Computed values

Crystal & Case & Method & Remark & log10 k_−1 (k_−1 in s⁻¹, reverse step, ZPE-corrected) at 125 °C & log10 k_−1 (k_−1 in s⁻¹, reverse step, ZPE-corrected) at 400 °C \\
\hline
ordinary oxygen site in the vicinity of the interface of amorphous SiO2 on amorphous InGaZnO4 & 3.3 Å into the amorphous InGaZnO4 from interface 1, total charge +1, reaction: O-H → H on another O, sought towards the channel's middle & r2SCAN + transition-state theory with a kT/h prefactor & one path at one site in one model; the products have a lower arrangement; not checked against measurements & 9.7 & 11.2 \\
SiO2 on Si(110) & Si dangling bond (backed by three Si, a centre of the Pb family) near the interface, 0.9 Å into the Si from interface 1, total charge 0, reaction: Si• + H2O → Si-OH + H & HISS + transition-state theory with a kT/h prefactor & one path at one site in one model; the bonds that change differ from those named; the released atom ends up bonded, not free; not checked against measurements & 0.3 & 5.7 \\
normally bonded Si-Si pair near the interface between SiO2 and the (001) face of Si0.75Ge0.25 constrained to the Si in-plane lattice parameter & 1.6 Å into the Si0.75Ge0.25 from interface 1, total charge 0, reaction: Si-Si + H2 → Si-H + H-Si & r2SCAN + transition-state theory with a kT/h prefactor & one path at one site in one model; not checked against measurements & -5.6 & 2.2 \\